Computed values

When CaS2 [Pna21] is calculated with DFT-LDA (remark: doubtful: it includes the strain energy of another functional's geometry), the formation energy is -1.5 eV/atom. We ran HSE on Sr₃Mg₂Ag₂As₄ [P-3m1, trigonal] and found that its computed band gap is 0.8 eV. When Ni₂Cu [Immm, orthorhombic] is calculated with r²SCAN, the volume is 11 Å³/atom. When RbTeO₄F [P-1, triclinic] is calculated with r²SCAN, the computed smallest direct gap is 3.097 eV.